Calculated properties

r2SCAN+rVV10//rev-vdW-DF2 run on atomic Cl adsorbed on Si-terminated tetragonal WSi2(112) precovered with 4.0 N(CH3)2 per nm², 1.24 nm² cell (remark: the same calculation in rev-vdW-DF2 missed its lab check on clean surfaces) finished: binding energy to the surface (negative if bound) = -3.79 eV, adsorption energy penalty vs. the clean surface (positive = weaker binding) = 0.14 eV